Within DFT-LDA, TaVNbRu (space group Imma) (remark: doubtful: it includes the strain energy of another functional's geometry) is found to have an energy of mixing from Ta2NbRu and V2NbRu in the P4/mmm structure of 38.17 meV/atom.